First-principles data

Calculations on an O atom (bonded to 1 In, 1 Ga and 1 Zn; 2.83 Å from the defect) at an O vacancy holding one H (charge +1; as H on metal; the missing O was bonded to 2 Ga and 1 Zn; nearest metals Zn at 2.2 Å, Ga at 2.2 Å, Ga at 2.4 Å, Zn at 2.8 Å and Ga at 3.2 Å) in InGaZnO₄ in the amorphous state with HSE06 on r2SCAN geometries (remark: such values missed their lab check; a learned potential made the glass) yield a nuclear quadrupole coupling constant C_Q of ¹⁷O of 5.53 MHz.